DFT results

NbTaC2 (#12)
functional: PET-MAD-S 1.6 (machine-learned potential)
arithmetic mean of the Voigt and Reuss shear moduli: 132.8 GPa
Hill Young's modulus EH: 335.1 GPa

Ni2Pd(100) surface (#71), slab thickness = 6.6 Å
functional: PBE
electronic DOS in a window of about ±0.2 eV centered on the Fermi energy: 1.842 states/eV per atom
DOS spin polarization near EF: -76.79 %
largest single-site spin moment (m_max): 0.819 μB

Zn6CdMgO8 (#8), N substituting for O (site 2 of 6), on 1 of 16 sublattice sites
functional: PBEsol
substitutional energy: 4.69 eV

InGaO3 (#8)
functional: PBEsol
avg. distance from In to its 4 NNs: 2.105 Å

W2Se3S (Cm), sheet, 2 layers
functional: r2SCAN+D3(BJ)
average nearest-neighbour interatomic distance: 2.467 Å
z_max − z_min of the atomic positions: 9.898 Å
mean interlayer spacing ⟨d⟩: 6.515 Å

Ga6AsP2Sb3 (#157)
functional: r2SCAN
remark: doubtful: it includes the strain energy of another functional's geometry
formation energy per atom: -0.28 eV atom⁻¹

Sn4Sr3BaO12 (#111)
functional: PBE
formation energy per atom: -2.18 eV atom⁻¹

MoWN2 (#156), S substituting for N (site 3 of 4), doped with 6.25% sulfur and biaxially strained by -1.6% in the (0001) plane
functional: PBE
a-axis length: 2.812 Å
unit cell dimension c: 11.84 Å
⟨d⟩ from the doped site to its 6 NNs: 2.306 Å
change in average atomic volume: 1.761 %